Al3Ga4Sb7 (Cm) was studied in PBE0, where its calculated largest energy gap near the Fermi level equals 2.215 eV and its calculated ε(lowest unoccupied) − ε(highest occupied) equals 2.215 eV.